DFT results

Zr₃Ti₆CN₂ in C2/m / DFT-r2SCAN / shortest distance from C to its first shell of neighbours: 2.077 Å / longest distance from C to its first shell of neighbours: 2.351 Å